DFT results

| Crystal | Symmetry | System | Theory | Remark | Result | experimental value |
|---|---|---|---|---|---|---|
| orthorhombic PbBF₅ | Pmn2₁, no. 31 | - | MGGAC | doubtful | directional harmonic mean hole mass ⟨1/m_h*⟩⁻¹ 2.352 m₀ | - |
| KZnCoH6 | P312 | at 5 GPa | TASK | - | directional harmonic mean hole mass ⟨1/m_h*⟩⁻¹ 2.438 m₀ | - |
| trigonal CsGeO₆Br | P312, no. 149 | - | vdW-DF3-opt2 | doubtful | directional harmonic mean hole mass ⟨1/m_h*⟩⁻¹ 7.316 m₀ | - |
| tetragonal NaCu₂VS₄ | P-42m, no. 111 | +1.2% [110] uniaxial strain | TM | doubtful | directional harmonic mean hole mass ⟨1/m_h*⟩⁻¹ 0.847 m₀ | - |
| thortveitite (Sc2Si2O7) | C2/m | at 2.5 GPa | HLE17 | doubtful | directional harmonic mean hole mass ⟨1/m_h*⟩⁻¹ 3.830 m₀ | - |
| triclinic C₁₂H₄F₄At₂O₂ | P-1, no. 2 | - | optPBE-vdW | - | directional harmonic mean hole mass ⟨1/m_h*⟩⁻¹ 4.127 m₀ | - |
| trigonal Rb₂PtF₆ | P-3m1, no. 164 | - | SCAN | doubtful | directional harmonic mean hole mass ⟨1/m_h*⟩⁻¹ 5.849 m₀ | - |
| monoclinic C₁₈H₁₂ | C2/c, no. 15 | - | rVV10 | - | directional harmonic mean hole mass ⟨1/m_h*⟩⁻¹ 1.851 m₀ | - |
| monoclinic CdTa₂O₆ | C2/m, no. 12 | - | PBEsol | - | directional harmonic mean hole mass ⟨1/m_h*⟩⁻¹ 1.145 m₀ | - |
| monoclinic Ba₂BiSb₃Se₈ | Cm, no. 8 | - | r2SCAN+D3(BJ) | - | directional harmonic mean hole mass ⟨1/m_h*⟩⁻¹ 0.596 m₀ | - |
| cubic BaBi₂O₄ | Fd-3m, no. 227 | - | PBEsol | - | directional harmonic mean hole mass ⟨1/m_h*⟩⁻¹ 2.104 m₀ | - |
| brookite TiO2 | Pbca | -1.5% biaxial strain in the (001) plane | GFN1-xTB (tight binding) | - | directional harmonic mean hole mass ⟨1/m_h*⟩⁻¹ 3.236 m₀; strain-induced change in total energy 3.786 meV/atom; mean in-plane stress (negative in compression) -4.272 GPa | unstrained TiO2 (anatase, I41/amd): hole mass = 0.8 m_e |
| tetragonal BeK₂F₄ | I-42m, no. 121 | - | PBEsol | doubtful | directional harmonic mean hole mass ⟨1/m_h*⟩⁻¹ 7.121 m₀ | - |
| cubic C₄H₁₂Br₄FeAs | F-43m, no. 216 | - | r2SCAN+rVV10 | - | directional harmonic mean hole mass ⟨1/m_h*⟩⁻¹ 1.304 m₀; largest single-site spin moment (m_max) 3.861 Bohr magnetons | - |
| monoclinic C₆HI₂N₃O₆ | C2, no. 5 | - | r2SCAN+rVV10 | doubtful | directional harmonic mean hole mass ⟨1/m_h*⟩⁻¹ 4.677 m₀ | - |
| trigonal SnSeO | P3₁, no. 144 | (0001)-plane biaxial strain: -1% | LDA | - | directional harmonic mean hole mass ⟨1/m_h*⟩⁻¹ 1.268 m₀ | - |
| rhombohedral Na₃LaCl₆ | R3, no. 146 | - | HLE17 | doubtful | directional harmonic mean hole mass ⟨1/m_h*⟩⁻¹ 7.314 m₀ | - |
| trigonal MgMnTeO₆ | P312, no. 149 | 2 GPa | r2SCAN | not the ground state | directional harmonic mean hole mass ⟨1/m_h*⟩⁻¹ 2.746 m₀; largest single-site spin moment (m_max) 2.785 Bohr magnetons | - |
| rhombohedral LaAgSeTe | R-3m, no. 166 | - | GAM | - | directional harmonic mean hole mass ⟨1/m_h*⟩⁻¹ 0.737 m₀ | - |
| hexagonal diamond Si | P6₃/mmc, no. 194 | +2.25% shear, axes [0001] and [1-100] | r2SCAN | - | directional harmonic mean hole mass ⟨1/m_h*⟩⁻¹ 0.260 m₀; strain-induced change in total energy 1.706 meV/atom; τ_shear 1.205 GPa | unstrained Si (Fd-3m): hole mass = 0.49 m_e (300 K) |
| orthorhombic CaZnO₂ | Pmmn, no. 59 | - | PBEsol | doubtful | directional harmonic mean hole mass ⟨1/m_h*⟩⁻¹ 0.857 m₀ | - |
| Ge3SiC4 | P-6m2 | +1% uniaxial strain along [11-20] | rev-vdW-DF2 | - | directional harmonic mean hole mass ⟨1/m_h*⟩⁻¹ 0.595 m₀; strain-induced change in total energy 1.878 meV/atom; stress along the uniaxial loading direction (positive for tension) 3.995 GPa | - |
| tetragonal LiAg₂TaSe₄ | P-42m, no. 111 | - | AM05 | - | directional harmonic mean hole mass ⟨1/m_h*⟩⁻¹ 0.745 m₀; polycrystalline shear modulus in the Voigt-Reuss-Hill approximation 8.83 GPa; Hill-averaged Young's modulus 22.82 GPa; elastic constant C11 51.37 GPa; elastic constant C12 10.44 GPa | - |
| triclinic Ga₅NPAs₃ | P1, no. 1 | ordered P1 structure with 45% unlike-atom pairs | r2SCAN | - | directional harmonic mean hole mass ⟨1/m_h*⟩⁻¹ 0.105 m₀; total energy with respect to the Cm configuration with 42% unlike-atom pairs 2.042 meV/atom | - |
| SrBaHf2O6 | P4/mmm | - | r2SCAN | doubtful | directional harmonic mean hole mass ⟨1/m_h*⟩⁻¹ 1.258 m₀ | - |
| BaSiP2O8 | C2/m | - | PBEsol | doubtful | directional harmonic mean hole mass ⟨1/m_h*⟩⁻¹ 2.093 m₀ | - |
| monoclinic SrCaTeO₅ | Cm, no. 8 | - | PBEsol | doubtful | directional harmonic mean hole mass ⟨1/m_h*⟩⁻¹ 3.249 m₀ | - |
| scheelite-type SrMoO₄ | I4₁/a, no. 88 | - | r2SCAN | - | directional harmonic mean hole mass ⟨1/m_h*⟩⁻¹ 2.533 m₀ | - |
| trigonal Sn₄TiSSe₉ | P3m1, no. 156 | - | r2SCAN+rVV10 | - | directional harmonic mean hole mass ⟨1/m_h*⟩⁻¹ 1.069 m₀; polycrystalline shear modulus in the Voigt-Reuss-Hill approximation 20.46 GPa; Hill-averaged Young's modulus 51.00 GPa; elastic constant C11 116.8 GPa; elastic constant C12 30.51 GPa | - |
| trigonal In₄Ga₂Se₅S | P3m1, no. 156 | 2 GPa | GLLB-SC | - | directional harmonic mean hole mass ⟨1/m_h*⟩⁻¹ 0.235 m₀ | - |
| monoclinic LaCN₂Cl | P2₁/m, no. 11 | (001)-plane biaxial strain: -1.2% | vdW-DF | doubtful | directional harmonic mean hole mass ⟨1/m_h*⟩⁻¹ 2.658 m₀ | - |
| Mg2Sb2O7 | C2/m | - | optB88-vdW | - | directional harmonic mean hole mass ⟨1/m_h*⟩⁻¹ 3.362 m₀ | - |